DFT results

We ran HSE06 on r2SCAN+rVV10 geometries on (Sr, Ge) co-doped layered hexagonal AlN with 12.5% Sr and 12.5% Ge on the cation sites, layers held flat (zero external stress, random alloy modelled by one Al36Sr6Ge6N48 SQS) (remark: not checked against measurements) and found that its valence-band maximum relative to that of the wurtzite phase, aligned at the anions is 0.11 eV and its E_CBM − E_CBM(wurtzite), aligned at the anions is 0.21 eV.

We ran HSE06 on r2SCAN+rVV10 geometries on layered hexagonal (held flat) GaN with Mg on 4.17% of the cation sites and Sn on 4.17% of the cation sites (stress-free, one quasi-random Ga44Mg2Sn2N48 cell) (remark: not checked against measurements) and found that its valence-band maximum relative to that of the wurtzite phase, aligned at the anions is 0.50 eV and its E_CBM − E_CBM(wurtzite), aligned at the anions is 0.03 eV.

When ZnO with 4.17% cation-site Ce doping compensated by 4.17% cation-site vacancies in the layered-hexagonal (h-BN-type) phase, layers held planar (zero external stress, random alloy modelled by one Zn44Ce2O48 SQS) is calculated with HSE06 on r2SCAN+rVV10 geometries (remark: not checked against measurements), the valence-band maximum relative to that of the wurtzite phase, aligned at the anions is -0.10 eV and the E_CBM − E_CBM(wurtzite), aligned at the anions is -0.04 eV.